{"formula": "As3 Ge1 La2 Ni4", "sg": "P-4m2, #115", "xc": "r²SCAN", "occupied As 4p band centre relative to EF [eV]": -4.04}
{"formula": "Bi1 C1 La4 Te1", "sg": "Cmcm, #63", "xc": "r2SCAN+rVV10", "occupied Te 5p band centre relative to EF [eV]": -4.05}